Q: What does r²SCAN give for PdBr2 [Pnma]?
A: The net magnetic moment μ is 0.00 μ_B/atom.

Task: estimate the r²SCAN result for orthorhombic phosphoryl nitride [Ima2].
Answer: net magnetic moment μ 0.00 μ_B/atom

Q: What does r²SCAN give for trigonal Pt5Al2O4 [P-3m1]?
A: The net magnetic moment μ is 0.00 μ_B/atom.

Q: What does r²SCAN give for triclinic LiIn3AlGeSb3 [P1]?
A: The net magnetic moment μ is 0.00 μ_B/atom.

Task: estimate the r²SCAN result for MoFe2Si5 [P-4n2].
Answer: net magnetic moment μ 0.00 μ_B/atom

Task: estimate the r2SCANh result for hexagonal lead titanium oxide [P63mc].
Answer: net magnetic moment μ 0.00 μ_B/atom

Task: estimate the r2SCAN+rVV10 result for cubic Sr4Bi3Br [Pm-3m].
Answer: net magnetic moment μ 0.00 μ_B/atom

Task: estimate the PBEsol result for orthorhombic CaYAlGe2 [Pnma].
Answer: net magnetic moment μ 0.00 μ_B/atom

Task: estimate the vdW-DF-cx result for rhombohedral W2Os2N [R-3m].
Answer: net magnetic moment μ 0.00 μ_B/atom

Task: estimate the r2SCAN+rVV10 result for cubic MnHf4S8 [F-43m].
Answer: net magnetic moment μ 0.00 μ_B/atom

Q: What does PBEsol give for RbOs2O6 beta-pyrochlore?
A: The net magnetic moment μ is 0.00 μ_B/atom.

Q: What does r2SCAN+U give for VO2F [Cmcm]?
A: The net magnetic moment μ is 0.00 μ_B/atom.

Q: What does r2SCAN+U give for rhombohedral ThV(BO3)2 [R-3]?
A: The net magnetic moment μ is 0.00 μ_B/atom.

Task: estimate the r²SCAN result for Cr23C6-type Fe23B6.
Answer: net magnetic moment μ 1.97 μ_B/atom

Q: What does r²SCAN give for Ga4Si3P3N13 [P-43n]?
A: The net magnetic moment μ is 0.00 μ_B/atom.

Task: estimate the PBEsol result for tetragonal PtIr2O6 [P42/mnm].
Answer: net magnetic moment μ 0.00 μ_B/atom

Q: What does r²SCAN give for cubic trivanadium silicide (remark: the magnetic order is undecided)?
A: The net magnetic moment μ is 0.18 μ_B/atom.

Task: estimate the r²SCAN result for SrCa2 [Immm].
Answer: net magnetic moment μ 0.00 μ_B/atom

Task: estimate the r²SCAN result for hexagonal Sc3NiAl3Ge2 [P-62m].
Answer: net magnetic moment μ 0.00 μ_B/atom

Q: What does PBEsol give for cubic In3Sn [Pm-3m]?
A: The net magnetic moment μ is 0.00 μ_B/atom.

Task: estimate the r²SCAN result for tetragonal Rb4KBa [P4/mmm].
Answer: net magnetic moment μ 0.00 μ_B/atom

Q: What does r²SCAN give for monoclinic ordered Ti2NbGa0.5Al0.5H [C2]?
A: The net magnetic moment μ is 0.00 μ_B/atom.

Task: estimate the r2SCAN+rVV10 result for Cu3Sn [Pm-3m].
Answer: net magnetic moment μ 0.00 μ_B/atom

Task: estimate the HSE06+D3 result for Zn(NO3)2 [R-3].
Answer: net magnetic moment μ 0.00 μ_B/atom

Q: What does optB86b-vdW give for trigonal Po2Te [P3112]?
A: The net magnetic moment μ is 0.00 μ_B/atom.

Task: estimate the r2SCAN+U result for monoclinic Mn4Ti3Ge2O18 [C2/m].
Answer: net magnetic moment μ 0.00 μ_B/atom

Q: What does r²SCAN give for rhombohedral Na4Tl4Al6Si6O24BrF [R3]?
A: The net magnetic moment μ is 0.00 μ_B/atom.

Task: estimate the r2SCAN+rVV10 result for Na6BP(PO4)2 [Imm2].
Answer: net magnetic moment μ 0.00 μ_B/atom

Q: What does PBEsol give for orthorhombic monocalcium gallate [P212121]?
A: The net magnetic moment μ is 0.00 μ_B/atom.

Q: What does HSE06 give for tetragonal Ta2O3Br3 [P4/mmm]?
A: The net magnetic moment μ is 0.00 μ_B/atom.

Q: What does r²SCAN give for tetragonal GeSi2P4 [I-42m]?
A: The net magnetic moment μ is 0.00 μ_B/atom.

Task: estimate the r²SCAN result for Y2H3Te [P-3m1].
Answer: net magnetic moment μ 0.00 μ_B/atom